Computed values

4H-CSi, Li dopant on a C site ($\mathrm{Li_{C}}$), 4H structure, lithium shifted off the quasicubic carbon site to an interstitial-like position next to the vacancy, charge state +3 by r2SCAN + T-matrix (remark: not checked against measurements; the defect's scattering is probably a little low; a charged defect's resonance can depend on the cell's size) -> lowest phonon resonance frequency (sharp or broad resonance) in the scattering phase shifts 3.4 THz